First-principles data

A surface Si atom (bonded to 3 N, and to N of the adsorbate; 0.2 Å below the adsorbate-free surface's top heavy atom; one of 2 alike) beside the adsorbed product of the step Hf(NEtMe)4 → Hf(NEtMe)3* + NEtMe* on bare β-Si3N4(0001) (coverage 0.67 per nm²) was studied in r2SCAN+rVV10 (remark: the surface is metastable, as it has a lower form; the product may have lower forms), where its shortest Si–N bond equals 1.63 Å, its largest bond length d(Si–N) equals 1.80 Å and its Si–N(ads) bond length equals 1.96 Å.